DFT results

Within rev-vdW-DF2, the splitting of surface-bound HCl into adsorbed chlorine and hydrogen atoms on Al-terminated Ni$_{2}$Al$_{3}$(10$\bar{1}$1) (remark: not checked against measurements) is found to have an energy change of the surface reaction, each species adsorbed on its own of -2.22 eV.
Within r²SCAN+rVV10//rev-vdW-DF2, surface decomposition of SiBr$_{3}$CH$_{3}$* to SiBr$_{2}$CH$_{3}$* + Br* on the Si termination of Mo$_{5}$Si$_{3}$(110) (remark: not checked against measurements; an adsorbed state has a lower form, perhaps behind a barrier) is found to have an energy change of the surface reaction, each species adsorbed on its own of -1.62 eV.
Within RPBE//rev-vdW-DF2, Al(CH$_{3}$)$_{3}$Cl(ads) → Al(CH$_{3}$)$_{3}$(ads) + Cl(ads) on Al/Cu-terminated η2-CuAl(001) in the b < c < a axis setting (remark: this method puts whole depositions too far uphill) is found to have an energy change of the surface reaction, each species adsorbed on its own of -0.16 eV.
the reaction CHC(O)O* → CO2* + CH* on Pt(111) was studied in rev-vdW-DF2 (remark: not checked against measurements), where its energy change of the surface reaction, each species adsorbed on its own equals -1.06 eV.
the reaction HCOOH* → HCO* + OH* on Ir(111) precovered with 2.5 Me-amd per nm² (1.61 nm² cell, Me-amd: N,N'-dimethylacetamidinate) was studied in r²SCAN+rVV10//rev-vdW-DF2 (remark: not checked against measurements), where its energy change of the surface reaction, each species adsorbed on its own equals 0.01 eV.
Within ωB97M-V//r²SCAN+rVV10, the reaction O-Ti(NMe2)3* + H2O → O-Ti(NMe2)2(OH)* + HNMe2 (co-reactant's ligand exchange; following O-H* + Ti(NMe2)4 → O-Ti(NMe2)3* + HNMe2; the grafted Ti is bonded to two O and one OH of the surface) on amorphous Ta$_{2}$O$_{5}$ with 4.7 OH/nm² (periodic surface cell, 1.27 nm²) (remark: not checked against measurements; one patch of a glass that a learned potential made; other bonds change too) is found to have an energy change on going from the separated reactants to the separated products of -0.36 eV, a reaction energy ΔE, separated reactants → adsorbed products (before desorption) of -1.05 eV and an energy needed to release the adsorbed product into the gas phase of 0.69 eV.
the reaction Si2H6* + I* → SiH3SiH2* + HI* on Si/Ti-terminated Ti5Si3(0001) was studied in RPBE//rev-vdW-DF2 (remark: not checked against measurements; the program warned about an electronic state), where its energy change of the surface reaction, each species adsorbed on its own equals 2.17 eV.
Within r²SCAN on r²SCAN+rVV10 geometries, the reaction Zr-O + HBr → Zr-Br + H-O of one molecule with one Zr-O bond in Zr$_{2}$Al$_{2}$O$_{7}$ in non-crystalline form (one representative site: d(Zr–O) = 2.19 Å, attacked Zr neighbors 7 O, leaving O neighbors 1 Al + 3 Zr, ∠Zr–O–X = 101°, 105°, 114° from this bond) (remark: the same calculation in r2SCAN+rVV10 missed its lab check on reaction energies; a learned potential made the glass; other bonds change too; the search is unsure in glasses with a metal; the attacked bond doesn't fully break) is found to have a Δ$_{r}$E relative to the infinitely separated molecule and glass, negative if exoergic of 3.81 eV.
Within r²SCAN+rVV10, the reaction O-H* + SiH3(NiPr2) → O-SiH3* + HNiPr2 (first ligand exchange) on hydroxylated (110) face of rutile SnO$_{2}$ with 4.7 terminal OH and 4.7 bridging OH per nm² (periodic surface cell, 1.29 nm²) (remark: not checked against measurements; other bonds change too; sensitive to the slab's thickness) is found to have an energy change on going from the separated reactants to the separated products of -0.69 eV.
Within r²SCAN+rVV10//rev-vdW-DF2, bond scission in SiH$_{3}$CH$_{2}$CHCH$_{2}$* to give CH$_{2}$CHCH$_{2}$* and SiH$_{3}$* on NiSi(010) with a mixed Ni–Si termination (axis convention b < a < c) (remark: not checked against measurements; a pose with a barely broken bond is lower) is found to have an energy change of the surface reaction, each species adsorbed on its own of 0.31 eV.
Within PBE0-D3(BJ) on r²SCAN+rVV10 geometries, the reaction Si-C + H2 → Si-H + H-C of one molecule with one Si-C bond in amorphous SiCN:H dielectric whose H atomic fraction is 21% (represented by Si$_{46}$N$_{32}$C$_{26}$H$_{28}$) (for one 1.9 Å Si–C linkage singled out for a low-lying reaction product, its attacked Si joined to 2 N and 2 C and its outgoing C bridging 3 Si at 110° and 117° to the linkage) (remark: the same calculation in r2SCAN+rVV10 missed its lab check on reaction energies; the glass is a bond-switching model; other bonds change too; this glass's gap and easiest reactions may be those of defects) is found to have a Δ$_{r}$E relative to the infinitely separated molecule and glass, negative if exoergic of -1.77 eV.
SiHCl$_{3}$* → SiHCl$_{2}$* + Cl* on the Ni-terminated (100) surface of δ-Ni$_{2}$Si (b < a < c setting) with 2.9 PF$_{3}$/nm² preadsorbed (cell cross-section 1.05 nm^2) was studied in r²SCAN+rVV10//rev-vdW-DF2 (remark: not checked against measurements; the layer rearranges into a higher form than its reference, and a lower one may exist; an adsorbed state may be short-lived; it may split as it lands), where its energy change of the surface reaction, each species adsorbed on its own equals -0.79 eV.
the reaction HCOOH* → COOH* + H* on Rh(211) precovered with 1.7 hfac per nm² (1.78 nm² cell, hfac: hexafluoroacetylacetonate) was studied in RPBE//rev-vdW-DF2 (remark: not checked against measurements; the layer has a lower arrangement that the search missed; the search may have missed a lower arrangement of the layer), where its energy change of the surface reaction, each species adsorbed on its own equals -0.62 eV.
The reaction Cl* + AlMe2* → AlMe2Cl (ligand's removal by a reducing agent's fragment; following AlMe2Cl → AlMe2* + Cl*; the grafted Al is bonded to two Al of the surface) on Al(111) clean surface (periodic surface cell, 1.10 nm²) was studied in r²SCAN+rVV10 (remark: not checked against measurements), where its net reaction energy to the desorbed, separated products equals 0.47 eV, its ΔE$_{rxn}$ (adsorbed products, before desorption) equals -0.45 eV and its energy needed to release the adsorbed product into the gas phase equals 0.92 eV.
Within rev-vdW-DF2//r²SCAN+rVV10, the ligand transfer O* + PF5 → O-PF4* + F*, which hands F to a top Mo atom (originally bonded to 6 O) on bare alpha-MoO$_{3}$(010) (1.29 nm^2 surface supercell) (remark: not checked against measurements; the ligand ends on another atom; the slab may be too thin) is found to have a ΔE$_{rxn}$ (separated reactants → product) of 0.58 eV.
Within r²SCAN+rVV10//rev-vdW-DF2, the elementary step Al(C$_{2}$H$_{5}$)F* → AlF* + C$_{2}$H$_{5}$* on RuAl(110) with mixed Al/Ru termination (remark: this method puts whole depositions too far uphill; the slab's lower magnetic state isn't used) is found to have an energy change of the surface reaction, each species adsorbed on its own of -0.43 eV.